Computed values

- YRh2B2C (space group I4/mmm), (100) surface, 5.6 Å film: DFT-LDA density of states within about 0.2 eV of the Fermi energy 0.400 states/eV per atom
- trigonal HfSeTe (space group P-3m1, no. 164), 2D sheet, 1-layer-thick film: r²SCAN+rVV10 ionisation energy 5.0 eV
- Ga₃TeSeS, gallium-site aluminum (AlGa) (next to 1 Ga, 1 S and 2 Te) in a sheet, x_Al = 8.33%: HSE06 hybrid DFT theoretical largest eigenvalue gap in the neighborhood of the Fermi level 2.302 eV, theoretical energy of the lowest unoccupied state relative to the highest occupied state 2.302 eV
- trigonal CsTlTaCl₆ (space group P3m1, no. 156): vdW-DF-C09 atomic volume 27 Å³ per atom
- Ir2Si (space group Pnma), (100) surface, 13.1 Å film: DFT-LDA density of states within about 0.2 eV of the Fermi energy 0.637 states/eV per atom
- Zr2CrN3 (space group Immm), (010) surface, 4.5 Å film: DFT (PBEsol) WF 3.1 eV
- orthorhombic PbSn₂Te₃ (space group Immm, no. 71), (010) surface plane, t_film = 9.5 Å: HSE06 hybrid DFT theoretical band gap Eg 0.8 eV
- monoclinic Hf₂Nb₃TiC₆ (space group C2/m, no. 12), (100) surface plane, t_film = 14.3 Å: r2SCAN meta-GGA (remark: doubtful) density of states within about 0.2 eV of the Fermi energy 0.340 states/eV per atom